Formula & Symmetry & Case & Method & Remark & Result \\
\hline
gaseous Cr(C6H6)(CO)3 & - & name: (benzene)tricarbonylchromium & PBE0-D3(BJ)//ωB97X-D3(BJ) & not checked against measurements; the double hybrid and the other functionals disagree & first adiabatic ionization energy 7.04 eV \\
the aqueous conversion of [Ce(CH3O3S)(H2O)8]²⁺ (tricapped trigonal prismatic, doublet, ligand bound by 1 sulfuryl O) to [Ce(CH3O3S)(H2O)7]²⁺ (square antiprismatic, doublet, ligand bound by 1 sulfuryl O) & - & balanced by liquid water; ligand, in any protonation state: methanesulfonate & LC-ωPBE-D3(BJ)/SMD//B3LYP-D4 with no outer waters & not checked against measurements & ΔG°(25 °C) -9.1 kJ mol⁻¹ \\
amorphous InGaZnO_x (In/Ga/Zn molar ratio 5/1/6) & - & O atom (bonded to 2 In and 2 Zn; 3.17 Å from the defect) at an O vacancy (charge 0; the missing O was bonded to 3 In and 1 Zn; nearest metals Zn at 1.6 Å, In at 2.1 Å, In at 2.3 Å, In at 2.8 Å and In at 2.9 Å) & LAK on r²SCAN geometries & such values missed their lab check; a learned potential made the glass & C_Q(¹⁷O) 2.00 MHz \\
gamma-InSe & R3m & interstitial Pd & r²SCAN+rVV10 & the spin is unsure; a lower state may be missing & number of unpaired electrons (q = +1) 1; number of unpaired electrons (q = 0) 0.0; Pd site-projected magnetic moment inside the PAW augmentation sphere, defect charge +1 0.16 μB \\
In-site-doped InAs (F-43m) with 2.8×10²⁰ Y atoms per cm³ (1.56% of that sublattice) & - & periodic doping with neutral atoms, cell held at the pristine r2SCAN+rVV10 size and shape & r2SCAN & not checked against measurements & average linear lattice expansion if the cell were free to relax 0.100 %; Δa/a per unit doping concentration 3.61 Å³; computed E$_{g}$(strained) − E$_{g}$(unstrained) for the dopant-induced lattice strain alone -0.017 eV \\
zinc-blende Si$_{0.5}$Ge$_{0.5}$ & F$\bar{4}$3m & Ga incorporated on the Si sublattice adjacent to Ga incorporated on the Si sublattice, an ordered alloy, charge -1, spin 1/2, about C2v symmetry, nucleus: Si with 4 Ge at 2.40 Å, 6.05 Å from the atom with the most spin, mean of 2 alike & r²SCAN on HSE06 geometries & the cell is far too small for this state; the isotropic part lacks core polarization & Fermi-contact hyperfine coupling a for silicon-29 -7.02 MHz; ²⁹Si dipolar hyperfine coupling T (A∥ = a$_{iso}$ + 2T) -3.06 MHz \\
Ru(0001)-(2×2)-O (hcp hollow, 1/4 ML) & - & band of the in-plane vibration of H bonded to three Ru (the lower in wavenumber of 2 such; one mode per cell) at the reacting site after the step Pt(MeCp)Me3 → C9H15Pt* + H* (Pt(MeCp)Me3 dissociates at a C-H bond of the ring's methyl), cell area 1.0 nm² & PBEsol & not checked against measurements; the product may have lower forms & out-of-plane IR intensity per cell 0.0 km/mol \\
reaction of adsorbed RhCl with adsorbed H to give adsorbed Rh and adsorbed HCl on the (100) surface of rhodium & - & - & harmonic transition-state theory on RPBE//rev-vdW-DF2 & freeing the products takes more than this barrier; no saddle, and the path may rise further; a reactant or product has no intact minimum & log10 of the forward rate constant in s⁻¹ at 200 °C, per site at unit coverages -0.8; log10 of the forward rate constant in s⁻¹ at 300 °C, per site at unit coverages 1.9; log10 of the forward rate constant in s⁻¹ at 400 °C, per site at unit coverages 3.8 \\
hydroxylated α-Al$_{2}$O$_{3}$(0001) surface with 15.3 bridging OH groups per nm² & - & C atom (in C4H10O2Si; bonded to 2 H, O and C; one of 2 alike) of the adsorbed product of the step O-H* + O-Si(OEt)3* → (O)2Si(OEt)2* + EtOH (earlier: Si(OEt)4 binds at O-H and loses OEt as EtOH), coverage 0.73 × 10¹⁴ cm⁻² & r²SCAN on r²SCAN+rVV10 geometries & the product may have lower forms & net Bader charge of the carbon atom in the ground state 0.50 e; Bader charge of C with the core hole (hole charge included) -0.56 e; increase in the adsorbate's Bader electron population with the core hole (an overestimate of the charge transfer) 0.12; full span of initial-state C 1s XPS shifts within the set of like atoms (highest − lowest) 0.07 eV \\
2H-WS2 & P63/mmc & Nb on W's site next to interstitial H, 2H polytype, at the measured lattice, charge 0, C2v symmetry, local vibrational mode: the 3rd highest of 5 & RPBE & - & harmonic vibrational frequency 676 cm^-1 \\
β-Si3N4(0001) with 6.0 Cl and 6.0 NH per nm² & - & etch step (*N)2(*NH)SiCl + HCl(g) → (*N)(*NH)SiCl2 + *NH (HCl breaking the Si-N back bond (to *N)), 1.50 nm² cell & r²SCAN+rVV10 & not checked against measurements; the product is barely a minimum & energy change on forming the product from the separated reactants 2.56 eV \\
Si–Ge bond cleavage in SiH$_{2}$(GeH$_{3}$)-GeH$_{3}$ (a cluster model of SiGe) by F⁻ in aqueous solution & - & no further explicit waters, etchant at 1 mol/L, associative path & LC-ωPBE-D3(BJ)/SMD//B3LYP-D4 & this method missed its lab check; the change with temperature is unreliable; rough, as its top isn't a saddle; with so few waters the barrier may be far off; ωB97M-V's barriers for Ge and SiGe are far above those from measured etch rates & per-bond log10 TST rate (rate in s⁻¹) for 1 M etchant at T = 80 °C 7.2 \\
gas-phase Rh(hfac)(CO)$_{2}$ + SiH$_{2}$Cl$_{2}$ oxidative addition yielding Rh(SiH$_{2}$Cl)(hfac)Cl(CO)$_{2}$ & - & hfac: hexafluoroacetylacetonate & PW6B95-D3(BJ)//ωB97X-D3(BJ) & the same calculation in ωB97M-V missed its lab check on transition metals' reaction enthalpies; a species has a lower, rearranged form & reaction enthalpy ΔH$_{r}$ (298 K) 53.1 kJ mol⁻¹ \\
amorphous InGaZnO_x (In/Ga/Zn molar ratio 2/3/1) & - & O atom (neighbours Ga at 1.91 Å (which has 5 O), Ga at 1.92 Å (6 O), Ga at 1.96 Å (6 O)), undefected host, quenched structure no. 4, broadening width 1 eV, energies corrected to reproduce the experimental peak in ZnO & LAK with a full core hole on r²SCAN geometries & not checked against measurements; a learned potential made the glass & O K-edge XANES peak height (absolute cross section, peak 1 of 3) 1.19 Mb; O K-edge XAS intensity at the top of peak 2 of 3 (as a cross section) 1.08 Mb; O K-edge XANES peak cross-section (peak 3 of 3) 0.78 Mb \\
dangling bond on an N atom bonded to three Ga, near the Al$_{2}$SiO$_{5}$–GaN(0001) interface & - & 1.1 Å into the GaN from interface 2, the N face, (000-1), of GaN against Al2SiO5, total charge 0, reaction: N-H + H′2 → N-H′ + HH′ & HSE06 & one path at one site in one model; not checked against measurements & initial-state energy relative to the isolated neutral passivated site and gas-phase H$_{2}$ 1.19 eV; transition-state energy relative to the isolated neutral passivated site and gas-phase H$_{2}$ 2.75 eV; E$_{FS}$ relative to isolated neutral passivated site + H$_{2}$(g) 1.19 eV \\
bare (001) surface of monoclinic WO$_{3}$ & - & ligand transfer O* + CCl4 → O-CCl3* + Cl*, which hands Cl to a top W atom (originally bonded to 5 O), 1.08 nm² surface cell & r²SCAN+rVV10 & not checked against measurements; the saddle may be that of another motion & energy barrier from the adsorbed state 1.23 eV; saddle-point energy relative to the separated reactants 0.66 eV; E$_{a}$,rev 1.56 eV; E$_{a}$,overall (largest rise from any state to a later one) 1.23 eV \\
α-SiO$_{2}$ (quartz) (10$\bar{1}$0) with 7.6 vicinal Si–OH per nm² & - & etch step (*O)3SiF + HF(g) → (*O)2SiF2 + *OH (HF breaking the Si-O back bond, with a neighbouring group of the surface as the proton's relay), 1.31 nm² surface cell & r²SCAN+rVV10 & charges from the smooth valence density & Bader charge of the reacting Si atom at the transition state 3.27 e; Bader charge of the reacting F atom at the transition state -0.84 e \\
a-InZnO (In:Zn = 5:1) & - & O atom (bonded to 4 In at 2.07 to 2.26 Å), pristine structure from quench run 3 & HSE06 on r²SCAN geometries & such values missed their lab check; a learned potential made the glass & C_Q(¹⁷O) -1.87 MHz \\
the reaction H2* → 2 H* on Ir(111) precovered with 7.8 CO per nm² & - & 1.03 nm² cell & r²SCAN+rVV10//rev-vdW-DF2 & not checked against measurements & reaction energy with each species adsorbed separately -0.96 eV \\
β-Ga2O3 & C2/m & S migration by the vacancy mechanism, path: the lowest for long-range travel along one line, on O's site, paired with a vacancy of O, charge 0 & r2SCAN & a doubtful electronic state; not checked against measurements & activation energy for migration 3.37 eV \\
bare NiSi(010), in the setting Pnma, whose b is the shortest axis & - & C atom (bonded to H and 2 C, and to Ni of the surface) of intact adsorbed CoCp2, coverage 0.89 per nm² & RPBE ΔSCF on r²SCAN+rVV10 geometries & its lab check passed, but had no case like this; the thin slab distorts; the surface is metastable, as it has a lower form; partly dissociated, with a bond stretched by over 18%; a bond of the surface opens & C 1s core-level binding energy (CLBE, Fermi-level reference, aligned to one measured peak) 284.14 eV \\
BN & F$\bar{4}$3m & B recoil, one simulation of a primary knock-on atom with 4 bonds to nitrogen, 0 K cell of 184 atoms, launched with 39.1 eV roughly 3° off [111] and 3° from head-on toward a bonded neighbor, launch line passing 0.1 Å from the nitrogen atom 1.6 Å ahead & PBEsol on r²SCAN geometries & not checked against measurements & stored energy of the relaxed damage 13.96 eV \\
bixbyite In$_{2}$O$_{3}$ & Ia$\bar{3}$ & Ti incorporated on the In sublattice adjacent to an O vacancy defect, In site, CN = 6 (O), d$_{avg}$ = 2.19 Å, M = 1 μB (q = +2), 0 μB (q = +1), metastable at q = +1 & HSE06 & a lower state was found; one charge is never the lowest (negative U); the pair isn't bound at some charges; such energies were too low in their lab check & vertical defect-to-conduction-band transition energy, initial charge +1 0.63 eV \\
Sb-site-doped InSb (F-43m) with 2.3×10²⁰ S atoms per cm³ (1.56% of that sublattice) & - & non-SOC calculation, ordered array of charge-neutral dopants, undoped r2SCAN+rVV10 cell parameters & TASK on r²SCAN geometries & not checked against measurements & n/N$_{D}$ 1 \\